DFT results

PBEsol predicts that GaAlCaSe4 [I-4] has a density of 4.215 g/cm³, a mean distance to the nearest neighbour of 2.471 Å, a lattice constant a of 6.581 Å, a lattice constant c of 8.234 Å and a mean distance from the Ca site to its 4 nearest neighbours of 2.949 Å.

EAM (force field) predicts that CoPd [R-3m] (+1.5% biaxial strain in the (10-10) plane) has an energy relative to the unstrained cell of 4.914 meV/atom and a mean in-plane stress, positive in tension of 3.926 GPa.

In the lab, WS2 (P63/mmc) shows a Young's modulus of 302.4 GPa (monolayer). GFN1-xTB (tight binding) gives rhombohedral WS2 (remark: doubtful: it relaxed to a cell whose proportions differ from the given one's by over 8%) a shear modulus (Hill average) of 38.55 GPa, a Young's modulus (Hill average) of 95.84 GPa, an elastic constant C11 of 207.2 GPa, an elastic constant C12 of 40.01 GPa and an elastic constant C13 of 15.39 GPa.

PBEsol gives Sn2GeSi [R3m] (+3.6% biaxial strain in the (0001) plane) an energy relative to the unstrained cell of 26.24 meV/atom and a mean in-plane stress, positive in tension of 3.722 GPa.